## CrAlO<sub>2</sub>Cl<sub>2</sub> in Pmm2, No. 25, +1.5% uniaxial deformation along [010]
LDA+U results
net magnetization: 0.50 μB/atom

## CrGa<sub>2</sub>O<sub>4</sub> in Fd-3m, No. 227
DFT-PBE results
remark: not the ground state
net magnetization: 0.00 μB/atom